First-principles data

compound; case; functional; remark; result
freestanding (110)-oriented Hf0.5Zr0.5O2 thin film 10 cation layers thick, cut from the ferroelectric orthorhombic Pca2_1 phase; polar axis c, Hf and Zr in alternate planes, bare; r2SCAN+rVV10; not checked against measurements; "polar displacement at the film center normalized to the bulk value (along the bulk polar direction) 100 %; magnitude of the in-plane cation–anion polar displacement at the film center 0.290 Å; unsigned cation–anion polar displacement along the film normal at mid-thickness 0.000 Å"
a free-standing (001) film of 6 cation layers cut from polar orthorhombic (Pca21) HfO2; polar axis c, with 2 H2O taken up on each face and 1 × (H⁺ taken off on the positive face and H⁺ added on the negative face) per 26 Å² cell; r2SCAN+rVV10; not checked against measurements; "polar displacement at the film center normalized to the bulk value (along the bulk polar direction) 108 %; magnitude of the in-plane cation–anion polar displacement at the film center 0.004 Å; u_cation − u_anion at the slab center, projected on the normal pointing to the positive face 0.310 Å"
wurtzite AlN (0001) slab model (space group P63mc, 3 cation layers, no substrate); 2×2 cell, with 3 × (F⁻ added on the positive face and H⁺ added on the negative face) per 33 Å² cell; r2SCAN+rVV10; not checked against measurements; "polar displacement at the film center normalized to the bulk value (along the bulk polar direction) 104 %; magnitude of the in-plane cation–anion polar displacement at the film center 0.004 Å; u_cation − u_anion at the slab center, projected on the normal pointing to the positive face 0.609 Å"
freestanding (110)-oriented ZrO2 thin film 8 cation layers thick, cut from the ferroelectric orthorhombic Pca2_1 phase; polar axis c, with 3 × (O replaced by NH) on each face per 37 Å² cell; r2SCAN+rVV10; not checked against measurements; "polar displacement at the film center normalized to the bulk value (along the bulk polar direction) 80 %; magnitude of the in-plane cation–anion polar displacement at the film center 0.232 Å; unsigned cation–anion polar displacement along the film normal at mid-thickness 0.003 Å"
a free-standing (10-10) film of 6 cation layers cut from wurtzite (P63mc) GaN; 2×1 cell, with 1 NH3 taken up on each face per 33 Å² cell; r2SCAN+rVV10; not checked against measurements; "polar displacement at the film center normalized to the bulk value (along the bulk polar direction) 100 %; magnitude of the in-plane cation–anion polar displacement at the film center 0.642 Å; unsigned cation–anion polar displacement along the film normal at mid-thickness 0.000 Å"
wurtzite ZnO (10-10) slab model (space group P63mc, 5 cation layers, no substrate); bare; r2SCAN+rVV10; not checked against measurements; "polar displacement at the film center normalized to the bulk value (along the bulk polar direction) 101 %; magnitude of the in-plane cation–anion polar displacement at the film center 0.631 Å; unsigned cation–anion polar displacement along the film normal at mid-thickness 0.000 Å"